## monoclinic Au2K2I3Cl (Cm, No. 8)
HSE06 results
hole mass (harmonic mean over directions): 1.380 m_e